DFT results

Within r²SCAN with HSE06 band edges, Pd_Si in beta-silicon nitride is found to have a (2-/3-) CTL above the VBM of 3.97 eV, a (2-/3-) CTL below the CBM of 1.80 eV, a (3-/4-) CTL above the VBM of 4.54 eV and a (3-/4-) CTL below the CBM of 1.23 eV.